Simulation summary

Calculations on AlMoZr2 [P4/mmm] with r²SCAN yield an interband ε2 (0.5 eV) of 47, an interband ε2 (0.75 eV) of 35, an interband ε2 (1 eV) of 28, an interband ε2 (1.25 eV) of 22, an interband ε2 (1.5 eV) of 24 and an interband ε2 (2 eV) of 23.

With r²SCAN, we obtain for Au3Ba2Ge [Pmm2] an interband ε2 (0.5 eV) of 29, an interband ε2 (0.75 eV) of 19, an interband ε2 (1 eV) of 23, an interband ε2 (1.25 eV) of 20, an interband ε2 (1.5 eV) of 18 and an interband ε2 (2 eV) of 13.

With r2SCAN+rVV10, we obtain for NbTeSe [R3m] an interband ε2 (3 eV) of 8.1 and an interband ε2 (5 eV) of 11.

With r²SCAN, we obtain for Ga2AuPtLa [P4/nmm] an interband ε2 (0.5 eV) of 99, an interband ε2 (0.75 eV) of 64, an interband ε2 (1 eV) of 36, an interband ε2 (1.25 eV) of 24, an interband ε2 (1.5 eV) of 17 and an interband ε2 (2 eV) of 17.

Calculations on InCoMn2N [P4/mmm] with r²SCAN yield an interband ε2 (3 eV) of 14 and an interband ε2 (5 eV) of 7.7.

Calculations on GaScBa [P4/nmm] with r²SCAN yield an interband ε2 (0.5 eV) of 18, an interband ε2 (0.75 eV) of 18, an interband ε2 (1 eV) of 26, an interband ε2 (1.25 eV) of 19, an interband ε2 (1.5 eV) of 16 and an interband ε2 (2 eV) of 17.

Calculations on Ta2Ni3Al [P63/mmc] with r²SCAN yield an interband ε2 (3 eV) of 14 and an interband ε2 (5 eV) of 8.3.

Calculations on HfYK2S4 [P2/m] with r²SCAN yield an interband ε2 (0.5 eV) of 0.84, an interband ε2 (0.75 eV) of 2.3, an interband ε2 (1 eV) of 0.78, an interband ε2 (1.25 eV) of 0.19, an interband ε2 (1.5 eV) of 0.11 and an interband ε2 (2 eV) of 0.16.

Calculations on Nb6Mo5Ir [Immm] with r²SCAN yield an interband ε2 (3 eV) of 22 and an interband ε2 (5 eV) of 19.

With r2SCAN+rVV10, we obtain for SnAuAgSe4 [Imma] an interband ε2 (3 eV) of 5.0 and an interband ε2 (5 eV) of 8.9.

Calculations on ZrAg3Br2Cl6 [C2/m] with r2SCAN+rVV10 yield an interband ε2 (0.5 eV) of 3.5, an interband ε2 (0.75 eV) of 2.8, an interband ε2 (1 eV) of 1.0, an interband ε2 (1.25 eV) of 1.7, an interband ε2 (1.5 eV) of 1.2 and an interband ε2 (2 eV) of 0.36.

Calculations on SrYPd2P2 [P-3m1] with r²SCAN yield an interband ε2 (3 eV) of 5.4 and an interband ε2 (5 eV) of 6.1.